Computed values

crystal & symmetry & functional & wavelength of the dip in reflectivity [nm] & reflectivity at the dip [%] \\
\hline
Ca2 Cu3 In1 & #69 & r2SCAN & 550 & 62 \\
In6 Mg5 Y1 & #71 & r2SCAN & 600 & 70 \\
Ho1 Ni1 P1 & #194 & r2SCAN & 400 & 27 \\
Ga2 Ge1 Ru3 & #65 & r2SCAN & 680 & 25 \\
Sr2Au2Zn & C2/m & r2SCAN & 510 & 53 \\
Ir2 Y1 Zr3 & #26 & r2SCAN & 420 & 43 \\
Mg5 Pd6 Si1 & #65 & r2SCAN & 430 & 36 \\
In5 Pt1 Y1 & #123 & r2SCAN & 440 & 58 \\
Ni4 Ru1 Sc5 & #123 & r2SCAN & 540 & 35 \\
Ba4SrGa5Sn & P-6m2 & r2SCAN & 420 & 48 \\
Y8C3NSe4 & R-3m & r2SCAN & 400 & 23 \\
Bi1 Zn1 & #194 & r2SCAN+rVV10 & 600 & 68 \\